Computed values

We ran r²SCAN+rVV10 on the reaction N-H* + SiMe2(nOct)(NMe2) → N-SiMe2(nOct)* + HNMe2 (SiMe2(nOct)(NMe2) = (dimethylamino)dimethyl(octyl)silane) on amorphous Si3N4 with 4.3 NH2 and 4.3 NH per nm² (2.33 nm² cell) (remark: one patch of a glass that a learned potential made; the slab has a lower form) and found that its d_TS(H–N) of the bond formed in the reaction is 1.08 Å, its d_TS(Si–N) of the bond formed in the reaction is 2.41 Å, its N–H separation at the saddle point for the bond that breaks is 1.67 Å, its Si–N separation at the saddle point for the bond that breaks is 1.90 Å, its lower limit on the imaginary-mode wavenumber at the TS is 156 cm^-1 and its ΔE_ZPE of the transition state with respect to the isolated reactants is 0.07 eV.

We ran r²SCAN+rVV10 on the reaction O-H* + Mo(NtBu)2(NMe2)2 → O-Mo(NtBu)2(NMe2)* + HNMe2 (Mo(NtBu)2(NMe2)2 = bis(tert-butylimido)bis(dimethylamido)molybdenum) on SiOCH model surface of methylated a-SiO2 (2.8 Si-CH3/nm², 1.4 OH/nm²) (1.45 nm² supercell) (remark: one patch of a glass that a learned potential made; the slab may have a lower form) and found that its d_TS(H–N) of the bond formed in the reaction is 1.27 Å, its d_TS(Mo–O) of the bond formed in the reaction is 3.27 Å, its O–H separation at the saddle point for the bond that breaks is 1.21 Å, its Mo–N separation at the saddle point for the bond that breaks is 2.08 Å, its lower limit on the imaginary-mode wavenumber at the TS is 519 cm^-1 and its ΔE_ZPE of the transition state with respect to the isolated reactants is -0.01 eV.